First-principles data

Within PBEsol+DMFT, tetragonal MoNbTa$_{4}$ (P4/mmm) is found to have a calculated band gap of 0.0 eV.